La₃Ni₂₆ (No. 164), (011̄1)-oriented surface
functional: r²SCAN
surface energy γ: 1.99 J m-2

Nb₂MnFe₃ (No. 194), (213̄0)-oriented surface
functional: r²SCAN
surface energy γ: 2.67 J m-2

lithium tetraiodoindate (LiInI₄) (No. 14), (1 1 0)-oriented surface
functional: r2SCAN+rVV10
surface energy γ: 0.14 J m-2

Ti₂MoFe₄Sn (No. 123), (1 0 0)-oriented surface
functional: r²SCAN
surface energy γ: 2.07 J m-2

aluminum antimonate (AlSbO₄) (No. 113), (2 1 0)-oriented surface
functional: r2SCAN+rVV10
remark: may be polar
surface energy γ: 1.92 J m-2

Zn3In4Te9 (C2), (10-3) surface
functional: r2SCAN+rVV10
surface energy γ: 0.47 J m-2

Nb₁₅Al₃Sn₂ (No. 84), (1 3 0)-oriented surface
functional: r²SCAN
surface energy γ: 2.18 J m-2

BaAgCuTiSe₄ (No. 82), (1 0 1)-oriented surface
functional: r²SCAN
remark: perhaps lowered by a distortion
surface energy γ: 0.33 J m-2

Ni₂RhIn₃ (No. 65), (0 4 1)-oriented surface, non-spin-polarized
functional: r²SCAN
surface energy γ: 1.28 J m-2

potassium hexafluoroniobate (KNbF₆) (No. 225), (3 2 0)-oriented surface
functional: r²SCAN
surface energy γ: 0.14 J m-2

technetium dioxide (TcO₂) (No. 136), (1 1 0)-oriented surface
functional: r²SCAN
surface energy γ: 1.39 J m-2

LiAgSn₂F₁₀·2H₂O (No. 1), (0 0 1)-oriented surface
functional: r²SCAN
remark: may be polar
surface energy γ: 0.23 J m-2

Ag4TeO5 (I4/m), (001) surface
functional: r²SCAN
surface energy γ: 0.74 J m-2

LaCoNi₄ (No. 65), (2 0 1)-oriented surface
functional: r²SCAN
surface energy γ: 1.74 J m-2

LiCuMnSe₂ (No. 156), (011̄2)-oriented surface
functional: r²SCAN
surface energy γ: 0.37 J m-2

Mn₂Al₅ (No. 194), (0001)-oriented surface
functional: r²SCAN
surface energy γ: 1.62 J m-2

La2Tc2O7 (Fd-3m), (211) surface
functional: r²SCAN
remark: may be polar
surface energy γ: 1.47 J m-2

CsFeSe2 (C2/c), (010) surface
functional: r2SCAN+rVV10
surface energy γ: 0.19 J m-2

KTiTe₂ (No. 166), (101̄4)-oriented surface
functional: r²SCAN
surface energy γ: 0.18 J m-2

Cs4Pt(N3)2 (I-42d), (001) surface
functional: r2SCAN+rVV10
remark: may be polar
surface energy γ: 0.34 J m-2

LaFe₄Al₈ (No. 1), (1 0 1̄)-oriented surface
functional: r²SCAN
surface energy γ: 1.42 J m-2

YCoGe₂ (No. 63), (0 0 1)-oriented surface, non-spin-polarized
functional: r²SCAN
surface energy γ: 1.22 J m-2

LiV₄TlC₄₂S₈ (No. 143), (0001)-oriented surface
functional: PBEsol
surface energy γ: 0.01 J m-2

MnIrB (No. 189), (112̄0)-oriented surface
functional: r²SCAN
surface energy γ: 2.12 J m-2

V₂SiS₄ (No. 227), (1 1 0)-oriented surface
functional: r²SCAN
surface energy γ: 0.86 J m-2

Ba₂BiNbO₆ (No. 225), (2 1 0)-oriented surface
functional: r²SCAN
surface energy γ: 0.69 J m-2

Fe₃Ni₁₇Ge₄ (No. 189), (0001)-oriented surface
functional: r²SCAN
surface energy γ: 1.72 J m-2

La3Ru2In3 (C2/m), (001) surface
functional: r²SCAN
surface energy γ: 0.94 J m-2

Cu₂FeAlTe₄ (No. 115), (1 0 3)-oriented surface
functional: r²SCAN
remark: may be polar
surface energy γ: 0.34 J m-2

LaTaN₂S (No. 99), (1 0 0)-oriented surface
functional: r2SCAN+D4
surface energy γ: 1.15 J m-2

SrLa3Y3HfO12 (P1), (110) surface
functional: r²SCAN
surface energy γ: 1.27 J m-2

KCo₃Os₄O₁₂ (No. 204), (3 0 1)-oriented surface
functional: r²SCAN
surface energy γ: 1.33 J m-2